| Crystal | System | Functional | Remark | E_seg,min (from a bulk Mo substitutional site, negative if bound) [eV] |
|---|---|---|---|---|
| Cu at the Σ11 (113) symmetric tilt grain boundary about [11̄0] in bcc Mo | solute coverage of one atom per 0.99 nm² | RPBE | the same calculation in r2SCAN missed its lab check | -0.87 |